Simulation summary

Ga5Al3As8 in P1 was studied in r2SCAN, where its lattice constant a equals 4.001 Å, its lattice constant b equals 6.924 Å and its lattice constant c equals 13.77 Å. Within r2SCAN, an In substitutional on Zn (site 3 of 3) in trigonal MgCd4Zn3S8 in P3m1 (16.7% In) is found to have a lattice constant a of 4.017 Å, a lattice constant c of 26.81 Å, a mean distance from the doped site to its 4 nearest neighbours of 2.665 Å and a change in volume per atom of 2.606 %. The (010) surface of Rh5Sn in C2/m (7.8 Å film) was studied in PBEsol, where its surface energy equals 2.25 J/m². Within SevenNet-l3i5 (machine-learned potential), monoclinic Cu2HfS3 in P2_1/m is found to have a volume of 19.0 Å³ per atom. Experiment gives bulk CrOCl (Pmmn) a band gap of 2.8 eV (bulk). A two-dimensional (2D) nanosheet of orthorhombic CrOCl in Pmmn (2 layers) was studied in HSE06, where its calculated band gap equals 3.27 eV. Within PET-OMat-S (machine-learned potential), a neutral As self-interstitial in triclinic In2Al2AsSb3 in P1 (32-atom cell, from the pure elements) is found to have a formation energy of 1.56 eV. monoclinic SnSi2Ge3 (110) in C2/m (7.9 Å film, hydrogen-capped) was studied in HSEsol, where its ionization energy equals 4.85 eV. Within OFR2, tetragonal Lu4HfN4 in I4/m (remark: doubtful: it includes the strain energy of another functional's geometry) is found to have a formation energy of -1.79 eV per atom.